Computed values

Formula & Symmetry & Method & ε$_s$ \\
\hline
CaO2 & C2/c & HSE06 & 8.4 \\
Na3AlBi2 & Ibam & r2SCAN+rVV10 & 19.1 \\